Simulation summary

compound & space group & theory & result \\
\hline
Mg$_6$MnN$_5$ & P6$_3$/mcm, hexagonal & DFT-r2SCAN & in-plane (ab) electron effective mass 1.4 m0; electron effective mass along c 1.1 m0 \\
Y3Sc3NiTe2 & P-62m & DFT-r2SCAN & mean Bader charge on yttrium atoms 1.28 e; mean Bader charge on scandium atoms 0.94 e; mean Bader charge on nickel atoms -3.01 e; mean Bader charge on tellurium atoms -1.83 e \\
VPO$_4$ & Pnma, orthorhombic & r²SCAN+U & convex hull distance ΔE$_{hull}$ 38 meV per atom; mass density 3.46 g/cm3 \\
LuCu$_2$Si$_2$ & I4/mmm, tetragonal & DFT-r2SCAN & silicon 3p occupation number per atom 3.2; band center ε_3p − E$_F$ of occupied Si states -3.96 eV \\
Sr$_2$MnHfO$_6$ & C2/m, monoclinic & DFT-HSE06 & max abs(m) in Mn atomic spheres 2.60 Bohr magnetons \\
Cs$_4$Hg$_3$F$_{10}$ & I4/mmm, tetragonal & DFT-HSE06 & theoretical direct gap E$_g$^dir 4.49 eV; theoretical band gap in the presence of spin-orbit coupling 2.69 eV; theoretical spin-orbit-corrected direct band-gap energy 4.37 eV \\
Tl$_2$SrPu$_3$O$_{12}$ & C2/m, monoclinic & r²SCAN shifted to the HSE06 gap & refractive index in the long-wavelength limit 2.27; ion-clamped dielectric constant 5.13; refractive index at 589 nm 2.44; Δn(λ → ∞) 0.060; double refraction for 589 nm light 0.155; direct absorption edge (α = 1 μm⁻¹) 2.55 eV \\
U$_3$Si$_2$ & P4/mbm, tetragonal & DFT-r2SCAN & ⟨V$_{Bader}$⟩(U) 23.2 Å3; ⟨V$_{Bader}$⟩(Si) 19.9 Å3 \\